Simulation summary

formula, symmetry, case, method, result
Ti₂NbGa, #225, -, r2SCAN, DOS within ~0.2 eV of EF 0.766 states/eV per atom; ⟨vF⟩ 4.065 10⁵ m/s; ħω_p (directional average) 4.651 eV; orientation-averaged ρλ product 9.701 10⁻¹⁶ Ω m²
ordered GeS₀.₅Te₁.₅, #8, using the Si₂STe₃ cell parameters, optB86b-vdW, DOS within ~0.2 eV of EF 0.262 states/eV per atom
HfVSe₂Te₂, #187, -, rVV10+SOC, DOS within ~0.2 eV of EF 0.525 states/eV per atom; maximum site-projected spin moment 1.228 Bohr magnetons; magnitude of the largest atomic orbital magnetic moment 0.009 Bohr magnetons
Zn₄Al, #65, -, PBEsol, DOS within ~0.2 eV of EF 0.268 states/eV per atom; ħω_p (directional average) 7.218 eV; orientation-averaged ρλ product 10.90 10⁻¹⁶ Ω m²
Pd2InAl, P4/mmm, -, TPSS, DOS within ~0.2 eV of EF 0.326 states/eV per atom
Ti2NiAg, P4/mmm, -, r2SCAN, DOS within ~0.2 eV of EF 1.248 states/eV per atom; ⟨vF⟩ 2.805 10⁵ m/s; ħω_p (directional average) 5.288 eV; unscreened plasma energy in the basal plane 5.597 eV; Drude plasma frequency for light polarized along c 4.609 eV; orientation-averaged ρλ product 7.045 10⁻¹⁶ Ω m²
ordered PtSi₀.₇₅Ge₀.₂₅, #6, -, WC, DOS within ~0.2 eV of EF 0.239 states/eV per atom
TiPd₂Sn, #139, -, MS1, DOS within ~0.2 eV of EF 0.520 states/eV per atom; ⟨vF⟩ 3.734 10⁵ m/s
NiCuP₂, #164, -, GAM, DOS within ~0.2 eV of EF 0.276 states/eV per atom; ⟨vF⟩ 6.608 10⁵ m/s
BaPdNiSi, R3m, on the lattice of BaPdNiGa, PBEsol, DOS within ~0.2 eV of EF 0.685 states/eV per atom; ⟨vF⟩ 4.472 10⁵ m/s; ħω_p (directional average) 5.177 eV; unscreened plasma energy in the basal plane 6.217 eV; orientation-averaged ρλ product 11.52 10⁻¹⁶ Ω m²; basal-plane ρλ 8.109 10⁻¹⁶ Ω m²
Ba₂PdCu, #38, -, r2SCAN, DOS within ~0.2 eV of EF 0.639 states/eV per atom; ⟨vF⟩ 4.233 10⁵ m/s; G_Hill 12.55 GPa; VRH-averaged elastic modulus E 32.14 GPa; νH 0.280; polycrystalline longitudinal sound velocity 2.653 km s⁻¹
Ti4IrAu, P4/mmm, -, LDA, DOS within ~0.2 eV of EF 0.495 states/eV per atom